Calculated properties

| Crystal | Space group | Case | Method | Remark | Result |
|---|---|---|---|---|---|
| monoclinic hafnia | - | point defect Ir_i, N↑ − N↓ equivalent to 1 μB at q = 0 and 0 μB at q = -1, higher-lying local minimum at q = 0 | DD-r²SCAN + one-dimensional multiphonon theory with HSE06 coupling | one charge is never the lowest (negative U); such values missed their lab check badly, and real capture can be far faster | direct multiphonon capture cross-section at 300 K (electron capture at charge 0) 5.6e-20 cm² |
| free-standing GaS monolayer with S at the Ga site | - | - | r²SCAN+rVV10 | such values missed their lab check | transition level above valence band (+1/0) 0.27 eV; transition level below conduction band (+1/0) 2.53 eV; transition level relative to the vacuum level (+1/0) -6.22 eV; transition level above valence band (0/-1) 0.96 eV; transition level below conduction band (0/-1) 1.85 eV; transition level relative to the vacuum level (0/-1) -5.54 eV |
| gas-phase dissociative electron attachment e⁻ + GaCl(NEtMe) → Ga(NEtMe) + Cl⁻ | - | - | PBE0-D3(BJ)//ωB97X-D3(BJ) | not checked against measurements | thermochemical threshold energy at 0 K -0.97 eV |
| amorphous SiO2 with 4.1 OH per 100 Å² of surface | - | reaction O-H* + Ru(PhEt)(Et-chd) → O-Ru(PhEt)(Et-chd·H)* (Ru(PhEt)(Et-chd) = (1-ethyl-1,4-cyclohexadiene)(ethylbenzene)ruthenium) at a full inhibitor layer of trimethoxy(propyl)silane (bound by Si(nPr)(OMe)3 + H* → SiC5H13O2* + CH4O; 2.8 per nm²), less one molecule per cell,, A = 1.45 nm² per cell | r²SCAN+rVV10 | not checked against measurements; from a constrained structure, not a true saddle; one patch of a glass that a learned potential made; the slab has a lower form | transition-state energy (relative to the separated reactants) 1.27 eV; activation barrier (from the adsorbed state) 2.30 eV; shift of the transition-state energy by the inhibitor (inhibited less uninhibited surface, each at its best site) 2.07 eV |
| reaction Sc(MeCp)2* → Sc(cyclo[C(CH2)CHCHCHCH])(MeCp)* + H* on Sc/Si-terminated ScSi(010) (axes c < a < b) | - | - | rev-vdW-DF2 | the barrier may be too low, as DFT didn't follow the whole path | C-H distance in the transition state (breaking bond) 1.55 Å; magnitude of the transition state's imaginary frequency (rigid slab) 970 cm-1; net Bader charge on the adsorbate in the transition state -0.57 e; zero-point correction to the forward barrier -0.10 eV |
| gaseous tetrakis(dimethylamino)silane (Si(NMe2)4) | - | C atom (bonded to 3 H and N; one of 8 alike), single molecule in vacuum | RPBE ΔSCF on r²SCAN+rVV10 geometries | - | core-level C 1s binding energy (from the vacuum level, calibrated to one measured line) 290.91 eV; core-level C 1s binding-energy shift (relative to C bonded to 4 H in gaseous CH4) 0.07 eV |
| gaseous W(CO)3(PH3) | - | name: tricarbonyl(phosphine)tungsten | ωB97X-D3(BJ) | - | zero-point energy 1.449 eV |
| Ca-substituted ZnO in the layered hexagonal phase, kept flat, with Ca at 50% cation-site occupancy | - | zero external stress, random alloy modelled by one Zn24Ca24O48 SQS | HSE06 on r²SCAN+rVV10 geometries | not checked against measurements | energy relative to the wurtzite phase 33.4 meV per formula unit |
| S incorporated on the Si sublattice where Si-terminated CoSi2(111) meets Ru(0001) in a coincidence lattice | - | one solute per 0.86 nm² of interface, lattice-matched at 7:13 surface cells with a 5.2° twist, mismatch strain of 2% and 2% taken up by Ru | DFT (PBEsol) | not checked against measurements; an idealized interface, with no sites tried inside the Ru | segregation energy from a substitutional site in bulk CoSi2 (negative if bound) (most stable site) -0.50 eV |
| amorphous Ta2O5 with 4.7 OH per 100 Å² of surface | - | reaction C4H12NOSi* + H* → C4H13NOSi at a full inhibitor layer of bis(dimethylamino)dimethylsilane (bound by SiMe2(NMe2)2 + H* → SiC4H12N* + C2H7N; 3.1 per nm²), A = 1.27 nm² per cell | transition-state theory on r²SCAN+rVV10 | this method missed its lab check on layers' densities and losses; one patch of a glass that a learned potential made; the loss may only thin the layer; the slab has a lower form | log10 of the net rate per site in s⁻¹, ignoring competing reactions (150 °C) -4.2; log10 of the net rate per site in s⁻¹, ignoring competing reactions (250 °C) 0.6; log10 of the net rate per site in s⁻¹, ignoring competing reactions (350 °C) 3.7; log10 of the net rate per site in s⁻¹, ignoring competing reactions (450 °C) 6.0 |
| gaseous LaMe2(OH) | - | name: hydroxodimethyllanthanum | ωB97M-V without VV10//ωB97X-D3(BJ) | not checked against measurements | mean static electronic polarizability 12.3 Å³ |
| amorphous form of InGaZnO4 | - | O atom (bonded to 3 Ga; 2.68 Å from the defect) at an O vacancy holding one H (charge -1; as H on metal; the missing O was bonded to 1 In, 2 Ga and 1 Zn; nearest metals Zn at 1.8 Å, Ga at 2.2 Å, Ga at 2.4 Å, In at 2.5 Å and Ga at 2.9 Å) | r2SCAN meta-GGA | such values missed their lab check; a learned potential made the glass; it may ionize in a larger cell; metals trap two of the electrons, and in HSE06 such forms are almost never as stable as charge +1; includes a lasting rearrangement of the glass | quadrupole coupling C_Q of ¹⁷O 5.68 MHz; field-gradient asymmetry η 0.36 |
| gas-phase DEA reaction RuO2I2 + e⁻ → RuOI2⁻ + O | - | - | B2GP-PLYP-D3(BJ)//ωB97X-D3(BJ) | not checked against measurements | thermochemical threshold energy at 0 K 1.74 eV |
| molybdenum (Mo) | Im-3m | Sc on Mo's site at the top of the slip by 1/2[11-1] on (112) | RPBE on r²SCAN geometries | not checked against measurements; the reference site may not be converged | segregation energy (on the site nearest the fault plane, negative if bound) -0.255 eV |
| NH2- and NH-covered beta-phase Si3N4(0001) (6.0 and 6.0 per nm², respectively) | - | O atom (in C5H13O2Si; bonded to C and Si; one of 2 alike) of the adsorbed product of the step N-H* + Si(nPr)(OMe)3 → N-Si(nPr)(OMe)2* + MeOH, 0.67 nm⁻² coverage | PBEsol ΔSCF on r²SCAN+rVV10 geometries | its lab check passed, but had no case like this; the product may have lower forms | core-level O 1s binding energy (from the vacuum level of the adsorbate-free surface, calibrated to one measured line) 536.43 eV |
| otherwise H-covered Ge(111) | - | reaction CH3* + H* → CH4(g) (recombinative desorption) at two neighbouring top atoms (Ge-CH3 and Ge-H), 1.25 nm² cell | HSE06-D3(BJ)//r²SCAN+rVV10 | not checked against measurements | reaction energy (to the separated products) 1.36 eV; reaction energy (to the adsorbed products, before desorption) 1.13 eV; desorption energy of the gaseous product 0.23 eV |